Simulation summary

- reaction Ru(cymene)(chd)* + O* → Ru(cyclo[C(CH(CH3)2)CHCHC(CH2)CHCH])(chd)* + OH* on Ru(0001) precovered with 7.5 O per nm², 1.59 nm² cell, chd: 1,3-cyclohexadiene, cymene: p-cymene: RPBE//rev-vdW-DF2 (remark: it binds differently on the clean surface; the clean surface's cell may differ in width) transition-state energy relative to that on the clean surface, both referenced to the gas phase 0.34 eV
- clean Pt(111) single-crystal surface, ordered monolayer of the phosphonic acid C6H7O3P (R-PO(OH)2 → RPO3H* + ½ H2, R = phenyl), grafting density 5 molecules/nm², 2 per simulation cell: optB88-vdW on rev-vdW-DF2 geometries (remark: not checked against measurements; includes a rearrangement of the surface) SAM formation energy per molecule vs the unfunctionalized surface and gas-phase precursor (negative if exothermic) -1.43 eV
- amorphous 3:1:1 indium-gallium-zinc oxide, In atom (neighbours O at 2.10, 2.11, 2.14 and 2.20 Å; H at 1.83 Å; nearest metal In at 3.18 Å; 1.83 Å from the defect) at an O vacancy holding one H (charge +1; as H on metal; the missing O was bonded to 3 In and 1 Zn; nearest metals In at 2.1 Å, In at 2.2 Å, Zn at 2.2 Å, In at 2.4 Å and Ga at 2.9 Å): LAK ΔSCF on r2SCAN geometries (remark: not checked against measurements; a learned potential made the glass; without the cell's charged background, about 0.2 eV higher per unit of positive charge) In 3d BE shift vs. mean In BE of the defect-free film 0.12 eV
- C on Si's site with added H near the interface of pseudomorphic Si0.75Ge0.25 on Si(001), 3.4 Å into the Si0.75Ge0.25 from interface 1: TASK (remark: one site in one model; one charge is only metastable; the same calculation in HSE06 missed its lab check) energy of the +1/0 transition level relative to the valence-band edge of Si0.75Ge0.25 -0.23 eV
- a-SiO2 with an areal Si-CH3 density of 4.1 per nm², one impact of a neutral 15 eV Ar atom, incident along the normal, aimed at a point 0.1 Å from the highest Si atom, on a line that passes 1.28 Å from H 1.7 Å above the top and 1.40 Å from C 0.8 Å above the top, slab at 0 K, at the moment of the greatest force on the projectile: r2SCAN molecular dynamics (remark: the total energy wasn't well conserved; one trajectory, not a mean; a learned potential made the glass) kinetic energy E_kin of the bombarding particle 2.28 eV
- hexagonal GaN, N-site As next to N-site F, charge +1, spin 1/2, about C1 symmetry, nucleus: Ga with 4 N at 1.93 to 1.95 Å, 5.1 Å from the atom with the most spin: PBEsol on HSE06 geometries (remark: this charge is never the stable one) ⁶⁹Ga nuclear quadrupole coupling eQV_zz/h -5.43 MHz, Voronoi spin population of the atom 0.008 electrons
- THF⁺/WF6⁻ ion-pair formation from gas-phase WF6(thf) by electron impact, e⁻ + WF6(thf) → WF6⁻ + THF⁺ + e⁻, thf: tetrahydrofuran: B2GP-PLYP-D3(BJ)//ωB97X-D3(BJ) (remark: not checked against measurements) 0 K thermochemical threshold energy 6.56 eV
- the aqueous cleavage of the Si-N bond of SiF3-NHSiH3 (a cluster model of silicon nitride) by water, 6 further explicit waters, in pure water, associative path: r2SCAN-D4/SMD//B3LYP-D4 (remark: this method missed its lab check; the change with temperature is unreliable; rough, as its top isn't a saddle; ωB97M-V's Si-N barriers are far below those from measured etch rates) log10 of the Eyring rate constant per bond (s⁻¹) in pure water at 80 °C 8.1, log10 of the Eyring rate constant per bond (s⁻¹) in pure water at 160 °C 7.7
- amorphous InGaO_x (In/Ga = 1/2), Ga atom (neighbours O at 1.85, 1.87, 1.87 and 1.90 Å; nearest metal Ga at 3.09 Å; 2.34 Å from the defect) at an O vacancy (charge +2; the missing O was bonded to 1 In and 2 Ga; nearest metals Ga at 2.0 Å, Ga at 2.3 Å, In at 2.5 Å, Ga at 2.9 Å and Ga at 3.1 Å): LAK on r2SCAN geometries (remark: such values missed their lab check; a learned potential made the glass) C_Q(⁷¹Ga) 34.4 MHz, asymmetry parameter of the nuclear quadrupole interaction 0.12
- ordered In0.75Al0.25As (space group P-43m, no. 215), Al-site Au, alloy with ordered site occupancies: r2SCAN+rVV10 with HSE06 band edges (remark: a lower state may be missing; a further charge may be stable) most positive stable charge 0.00 e
- chlorine interfacial diffusion at the coincidence-lattice interface of Rh(111) against Al-terminated Al2O3(0001) in its α phase, 3:1 coincidence cell, rotation angle 30°, Al2O3 strained by -2.2% and -2.2%: DFT-r2SCAN (remark: this method missed its lab check; an idealized interface; the cell's two interfaces act on each other across the thin layer) segregation energy, E_seg, with respect to the most stable bulk site in Rh (negative for attraction) -2.15 eV
- AlN(0001) carrying 0.75 F per outermost Al atom, with 1.0 N/nm² each replaced by 3 F, simulation cell with a 1.00 nm² cross-section parallel to the surface: HSE06//r2SCAN+rVV10 (remark: a rebuilt layer, which a real surface needn't reach; the polar slab has an unscreened field) shift of the vacuum level from the unmodified surface, relative to the potential deep in the slab 0.53 eV
- reaction IrF6* → IrF5* + F* on Al/Ir-terminated IrAl(110) precovered with 9.8 F per nm², 1.02 nm² of surface per periodic cell: rev-vdW-DF2 (remark: the layer has a lower arrangement that the search missed; the saddle has no imaginary mode on a rigid slab; the surface itself rearranges; the layer rearranges into a lower form than its reference; the search may have missed a lower arrangement of the layer; may include a further rebuilding of the surface) Ir-F bond length in the transition state (breaking bond) 2.51 angstrom, net charge on the adsorbate at the saddle point (Bader partitioning) -2.32 e, ZPE correction to Ea,fwd -0.01 eV
- Au at the Σ3 (111)[1-10] symmetric tilt grain boundary in fcc Cu, one solute atom per 0.66 nm²: DFT-r2SCAN (remark: not checked against measurements) ΔE_seg,FS from substitutional bulk Cu, minimum-energy site on either fracture surface, negative if bound -0.63 eV
- layered hexagonal AlN held planar, containing substitutional oxygen on 6.25% of anion sites compensated by vacancies on 2.08% of cation sites, clamped to the wurtzite phase's (0001) plane at -2% biaxial strain, Al47N45O3 cell: HSE06 on r2SCAN+rVV10 geometries (remark: this method missed its lab check) theoretical band gap (counting any defect levels) 5.08 eV
- hydroxylated bixbyite In2O3(111), with 3.4 bridging OH per nm², reaction O-SnBr3* + H2O → O-SnBr2(OH)* + HBr (co-reactant's ligand exchange; following O-H* + SnBr4 → O-SnBr3* + HBr; the grafted Sn is bonded to one O and one OH of the surface), 1.78 nm² cell: r2SCAN+rVV10 R(H-Br) in the transition-state geometry, new bond 1.43 angstrom, R(Sn-O) in the transition-state geometry, new bond 2.01 angstrom, R(O-H) in the transition-state geometry, bond broken 2.31 angstrom, R(Sn-Br) in the transition-state geometry, bond broken 4.86 angstrom, lower bound on the size of the imaginary frequency along the reaction coordinate at the TS 70 1/cm